Within r2SCAN+rVV10, chalcopyrite-type silver iron sulfide is found to have an electron DOS mass of 1.37 m_0, a lightest principal electron mass of 0.95 m_0, a maximum directional electron effective mass of 1.83 m_0, an energy of the next band above the CBM at the same k-point, relative to the CBM of 0.30 eV, a hole density-of-states effective mass of 1.65 m_0 and an effective hole mass mh* along the direction of smallest mass of 0.89 m_0.
tetragonal Rb2BiInBr6 (space group I4/m) was studied in r2SCAN+rVV10, where its electron DOS mass equals 0.52 m_0, its lightest principal electron mass equals 0.08 m_0, its maximum directional electron effective mass equals 1.46 m_0, its energy of the next band above the CBM at the same k-point, relative to the CBM equals 0.39 eV, its hole density-of-states effective mass equals 0.17 m_0 and its effective hole mass mh* along the direction of smallest mass equals 0.11 m_0.
Within r2SCAN+rVV10, KSn2Br5 (space group I4/mcm) is found to have an electron DOS mass of 1.04 m_0, a lightest principal electron mass of 0.29 m_0, a maximum directional electron effective mass of 49.07 m_0, an energy of the next band above the CBM at the same k-point, relative to the CBM of 0.38 eV, a hole density-of-states effective mass of 4.05 m_0 and an effective hole mass mh* along the direction of smallest mass of 1.52 m_0.
tetragonal zinc antimonate (space group P42/mnm) was studied in DFT (r2SCAN), where its electron DOS mass equals 0.25 m_0, its lightest principal electron mass equals 0.23 m_0, its maximum directional electron effective mass equals 0.27 m_0, its energy of the next band above the CBM at the same k-point, relative to the CBM equals 2.54 eV, its hole density-of-states effective mass equals 7.28 m_0 and its effective hole mass mh* along the direction of smallest mass equals 1.14 m_0.